DFT results

Task: estimate the PBEsol on r2SCAN geometries result for shear displacement of 1/2[1-10] across the (111) slip plane in ZnTe (F-43m) (in the shuffle set, under 3% tensile strain along the plane's normal, counting the work against that constant stress) (remark: not checked against measurements).
Answer: unstable stacking energy, atoms relaxed laterally as well as along the fault normal 656 mJ/m²

Q: What does LDA on r2SCAN geometries give for shear displacement of 1/3[-12-10] across the (10-10) slip plane in GaAs (P63mc) (between atomic planes 1.15 Å apart, between its closer planes) (remark: not checked against measurements)?
A: The γ_usf with in-plane atomic positions held fixed and relaxation along the plane normal is 1848 mJ/m².

Task: estimate the DFT (r2SCAN) result for shear displacement of 1/2[1-1-1] across the (110) slip plane in In (I4/mmm) (remark: not checked against measurements).
Answer: γ_usf with in-plane atomic positions held fixed and relaxation along the plane normal 59.7 mJ/m², normalized displacement at the GSFE curve maximum, with atoms relaxed only normal to the fault plane 0.44 and peak restoring shear stress from the GSFE curve, normal-only relaxation 0.83 GPa

Q: What does LDA on r2SCAN geometries give for slip by [100] on (011) in W (Pm-3n) (between atomic planes 0.89 Å apart) (remark: not checked against measurements)?
A: The γ_usf with in-plane atomic positions held fixed and relaxation along the plane normal is 2858 mJ/m².

Q: What does DFT (r2SCAN) give for slip along [10-1] on the (010) plane of ZrSi2 (Cmcm) (between atomic planes 1.54 Å apart, axes c < a < b) (remark: not checked against measurements)?
A: The γ_usf with in-plane atomic positions held fixed and relaxation along the plane normal is 1709 mJ/m², the normalized displacement at the GSFE curve maximum, with atoms relaxed only normal to the fault plane is 0.25 and the peak restoring shear stress from the GSFE curve, normal-only relaxation is 20.51 GPa.

Q: What does RPBE on r2SCAN geometries give for shear displacement of 1/6[11-2] across the (111) slip plane in Pt (Fm-3m) (under 2% tensile biaxial strain in the plane) (remark: not checked against measurements)?
A: The γ_usf with in-plane atomic positions held fixed and relaxation along the plane normal is 352 mJ/m² and the generalized stacking fault energy (GSFE) at the end of the slip path, relaxed only normal to the fault plane is 334 mJ/m².

Task: estimate the PBEsol on r2SCAN geometries result for shear displacement of 1/2[1-10] across the (111) slip plane in CdTe (F-43m) (in the shuffle set, with 10×10²⁰ free holes per cm³) (remark: not checked against measurements).
Answer: unstable stacking energy, atoms relaxed laterally as well as along the fault normal 377 mJ/m²

Q: What does PBEsol on r2SCAN geometries give for shear displacement of 1/6[11-2] across the (111) slip plane in Al (Fm-3m) (beside an intrinsic fault, as in twinning) (remark: not checked against measurements)?
A: The γ_us (normal relaxation only, referenced to perfect crystal) is 221 mJ/m² and the generalized stacking fault energy (GSFE) at the end of the slip path, referenced to the perfect crystal, relaxed only normal to the fault plane is 118 mJ/m².

Q: What does PBEsol on r2SCAN geometries give for shear displacement of 1/6[11-2] across the (111) slip plane in InAs (F-43m) (in the glide set, with 10×10²⁰ free holes per cm³) (remark: not checked against measurements)?
A: The γ_usf with in-plane atomic positions held fixed and relaxation along the plane normal is 846 mJ/m² and the generalized stacking fault energy (GSFE) at the end of the slip path, relaxed only normal to the fault plane is 29.9 mJ/m².

Task: estimate the LDA on r2SCAN geometries result for shear displacement of 1/6[11-2] across the (111) slip plane in ZnS (F-43m) (in the glide set) (remark: not checked against measurements).
Answer: γ_usf with in-plane atomic positions held fixed and relaxation along the plane normal 885 mJ/m² and generalized stacking fault energy (GSFE) at the end of the slip path, relaxed only normal to the fault plane 16.2 mJ/m²

Q: What does RPBE on r2SCAN geometries give for shear displacement of 1/3[-12-10] across the (10-10) slip plane in Zr (P63/mmc) (under 2% tensile biaxial strain in the plane) (remark: not checked against measurements)?
A: The unstable stacking energy, atoms relaxed laterally as well as along the fault normal is 304 mJ/m².

Task: estimate the PBEsol on r2SCAN geometries result for shear displacement of 1/3[-12-10] across the (10-10) slip plane in ZnO (P63mc) (between atomic planes 1.87 Å apart, with 2×10²⁰ free electrons per cm³) (remark: not checked against measurements).
Answer: γ_usf with in-plane atomic positions held fixed and relaxation along the plane normal 1088 mJ/m²